{"formula": "FePd2Ni6", "sg": "C2/m", "xc": "EAM (force field)", "bulk modulus B [GPa]": 151}
{"formula": "NaAgF2", "sg": "C2/m", "case": "(100) surface, 8.2 Å film", "xc": "r²SCAN", "ionization potential (IP) [eV]": 5.99}
{"formula": "Zr2AuAg(100)", "sg": "I4/mmm", "case": "6.3 Å thick film", "xc": "r²SCAN+SOC", "remark": "doubtful: it includes the strain energy of another functional's geometry", "surface energy σ [J/m^2]": 1.48}
{"formula": "ScZrZn2(110)", "sg": "Fm-3m", "case": "11.6 Å thick film", "xc": "HSE06", "theoretical electronic band gap [eV]": 0.00}
{"formula": "GaAl5GeBN8", "sg": "P1", "case": "close pair", "xc": "PET-OMAD-S+D3(BJ) (machine-learned potential)", "defect pairing energy (negative when pairing is favourable) [eV]": 1.689}
{"formula": "Co13Au2Ni12", "sg": "Cm", "case": "dopants on nearby sites", "xc": "optPBE-vdW", "remark": "doubtful: it includes the strain energy of another functional's geometry", "defect pairing energy (negative when pairing is favourable) [eV]": -0.024}
{"formula": "Hg5ZnTe6", "sg": "P3m1", "case": "substitutional indium impurity at the mercury site (site 3 of 5), on 1 of 15 sublattice sites", "xc": "HSE06", "remark": "doubtful: it includes the strain energy of another functional's geometry", "ΔE_sub [eV]": 0.15}
{"formula": "double perovskite strontium aluminum tantalate", "sg": "Fm-3m", "case": "substitutional arsenic impurity at the oxygen site, on 1 of 24 sublattice sites", "xc": "HSE06", "theoretical largest Eg near the Fermi energy [eV]": 2.361, "theoretical HOMO-LUMO gap [eV]": 0.741, "total spin moment ms of the cell [μ_B]": 1, "largest local magnetic moment (spin contribution) [μ_B]": 0.359}
{"formula": "FePt2Ni", "sg": "P4mm", "case": "substitutional zinc impurity at the iron site, on 1 of 8 sublattice sites", "xc": "r²SCAN", "ΔE_sub [eV]": -0.28}
{"formula": "Pd4MnPt5Ni4", "sg": "Amm2", "xc": "PBEsol", "density of states within about 0.4 eV of the Fermi energy [states/eV per atom]": 1.335, "near-EF spin polarization [%]": -17.38, "largest local magnetic moment (spin contribution) [μ_B]": 3.761, "ΔE_mix vs. I4mm Pd2Pt3Ni2 and I4mm Pd2Mn3Ni2 [meV per atom]": -87.68}
{"formula": "Pt3Ni5", "sg": "R3m", "xc": "MEAM (force field)", "bulk modulus B [GPa]": 222}
{"formula": "W2Mo3S6Se4", "sg": "Cm", "case": "2D sheet, 2 layers thick", "xc": "rVV10", "hole effective mass (harmonic mean over directions) [m0]": 1.115}
{"formula": "ScPtGe", "sg": "Pnma", "case": "substitutional gold impurity at the platinum site, on 1 of 8 sublattice sites", "xc": "r²SCAN+rVV10", "ΔE_sub [eV]": 1.16}
{"formula": "Ta5Mo", "sg": "P-3m1", "xc": "PBEsol", "density of states within about 0.4 eV of the Fermi energy [states/eV per atom]": 1.106}
{"formula": "CaGaAlS4", "sg": "Cmcm", "case": "neutral aluminum vacancy defect, 56-atom simulation cell", "xc": "PBEsol", "total spin moment ms of the cell [μ_B]": 1, "largest local magnetic moment (spin contribution) [μ_B]": 0.163}
{"formula": "yttrium orthovanadate", "sg": "I4_1/amd", "xc": "HSE06", "theoretical largest Eg near the Fermi energy [eV]": 4.449, "theoretical HOMO-LUMO gap [eV]": 4.449, "lab value": "band gap 3.8 eV"}
{"formula": "AlB5N6", "sg": "C2", "case": "substitutional gallium impurity at the boron site (site 2 of 3), on 1 of 20 sublattice sites", "xc": "SevenNet-0+D3(BJ) (machine-learned potential)", "ΔE_sub [eV]": 2.88}
{"formula": "beta-iron disilicide", "case": "substitutional beryllium impurity at the silicon site (site 1 of 2), 6.25% Be doping", "xc": "PBEsol", "remark": "doubtful: the moment doesn't fit the electron count, so bands are partly filled on this k-mesh", "total spin moment ms of the cell [μ_B]": 1.671, "largest local magnetic moment (spin contribution) [μ_B]": 0.357}
{"formula": "Ti5GaSi2", "sg": "I4/mcm", "case": "neutral Ti vacancy (14-fold site), 32-atom cell", "xc": "LDA", "density of states within about 0.4 eV of the Fermi energy [states/eV per atom]": 1.078}
{"formula": "NbWMo3", "sg": "I4mm", "case": "(110) surface, 6.7 Å film", "xc": "HSE06", "density of states within about 0.2 eV of the Fermi energy [states/eV per atom]": 0.812}
{"formula": "MoCr2", "sg": "P6_3/mmc", "xc": "LDA", "density of states within about 0.4 eV of the Fermi energy [states/eV per atom]": 1.350}
{"formula": "Zr4AuGaN2", "sg": "P-6m2", "case": "neutral Ga-on-Zr antisite (site 1 of 2), 32-atom cell, from the pure elements", "xc": "SG4", "remark": "doubtful: it includes the strain energy of another functional's geometry", "formation enthalpy [eV]": 3.16}
{"formula": "La4Fe4Si5Ge3", "sg": "Cm", "xc": "SevenNet-0 (machine-learned potential)", "bulk modulus B [GPa]": 93}
{"formula": "ordered InP0.2As0.8(100)", "sg": "I4/mmm", "case": "4.0 Å thick film", "xc": "HSE06", "work function [eV]": 4.65}
{"formula": "SrLaVO4", "sg": "Cmcm", "xc": "r²SCAN", "density of states within about 0.4 eV of the Fermi energy [states/eV per atom]": 0.237, "near-EF spin polarization [%]": 98.51, "largest local magnetic moment (spin contribution) [μ_B]": 1.530}
{"formula": "Ti3CrN4", "sg": "R-3m", "xc": "v2-sregTM", "density of states within about 0.2 eV of the Fermi energy [states/eV per atom]": 0.336, "near-EF spin polarization [%]": -17.03, "largest local magnetic moment (spin contribution) [μ_B]": 2.278}
{"formula": "MgZr2Mo", "sg": "P4/mmm", "xc": "PBEsol", "density of states within about 0.2 eV of the Fermi energy [states/eV per atom]": 0.935, "mean magnitude of the group velocity on the Fermi surface [10⁵ m/s]": 3.315}
{"formula": "Fe4PtPd2Ni3", "sg": "P4mm", "xc": "HSE06", "magnetic moment per atom [μ_B/atom]": 1.63}
{"formula": "TaPtSi", "sg": "Pnma", "xc": "r²SCAN", "average volume per atom [Å3/atom]": 15.1}
{"formula": "Zr4FeCo3", "sg": "I4/mmm", "xc": "PBEsol+DMFT", "largest screened d-shell local moment in the paramagnetic phase [μ_B]": 0.682, "maximum equal-time d-shell moment [μ_B]": 1.787, "mass enhancement m*/m": 1.904}
{"formula": "Bi2In2Te5S", "sg": "Pm", "xc": "LDA", "E_f [eV/atom]": -0.27}
{"formula": "ZrSn2Se6", "sg": "R-3", "case": "2D sheet, 1 layer thick", "xc": "r²SCAN+D3(BJ)", "energy of cleavage [J/m^2]": 0.30}